Simulation summary

## YAg$_2$KBr$_6$ [R3]
r2SCAN+rVV10 results
average volume per atom: 30.6 Å³/atom

## ordered Ti$_3$In$_{0.75}$Al$_{0.25}$ [P4/mmm]
r²SCAN results
average volume per atom: 18.3 Å³/atom